DFT results

Q: What does SCAN+rVV10 give for ClF2K(11-20) surface [R-3m, rhombohedral] (d_slab = 13.0 Å)?
A: The ionization potential is 6.7 eV.